formula & case & theory & remark & result \\
\hline
conversion of adsorbed Ru(acac)3 into adsorbed Ru(acac)2 plus adsorbed acac on Ru(0001) covered beforehand with 5.7 NH per nm² & 1.59 nm² cell, acac: acetylacetonate & r²SCAN+rVV10//rev-vdW-DF2 & the same calculation in rev-vdW-DF2 missed its lab check on clean surfaces' barriers; the barrier may be far too high, as the path may not begin at the reactant's lowest pose; any barrier to entering the layer is left out; DFT didn't follow the whole path & saddle-point energy with respect to the gaseous reactant -1.81 eV \\
Ir(CH$_2$CHCH$_2$)(CO)$_3$(a) → Ir(CO)$_3$(a) + CH$_2$CHCH$_2$(a) on hydrogen-precovered iridium (211) at 5.5 H nm⁻² & 1.82 nm² surface supercell & r²SCAN+rVV10//rev-vdW-DF2 & the same calculation in rev-vdW-DF2 missed its lab check on clean surfaces' barriers; the barrier may be far too high, as the path may not begin at the reactant's lowest pose & saddle-point energy with respect to the gaseous reactant -3.34 eV; coverage-induced shift of the transition-state energy from its clean-surface value, both relative to the gas phase 1.05 eV \\
CH$_3$CH(CH$_3$)OH* dissociation to CH$_3$CH(CH$_2$)OH* and H* on the Rh(111) surface at a Cp precoverage of 1.9 nm⁻² & 1.57 nm² surface supercell & r²SCAN+rVV10//rev-vdW-DF2 & the same calculation in rev-vdW-DF2 missed its lab check on clean surfaces' barriers; any barrier to entering the layer is left out; the slab's lower magnetic state isn't used & saddle-point energy with respect to the gaseous reactant -0.21 eV \\
surface reaction (CH3)2NNH2_ads → N(CH3)2_ads + NH2_ads on Mo(110) with an O precoverage of 10.7 × 10¹⁴ atoms/cm² & 1.12 nm² cell & optB88-vdW//rev-vdW-DF2 & the same calculation in rev-vdW-DF2 missed its lab check on clean surfaces' barriers; the layer has a lower arrangement that the search missed; any barrier to entering the layer is left out & saddle-point energy with respect to the gaseous reactant -1.33 eV \\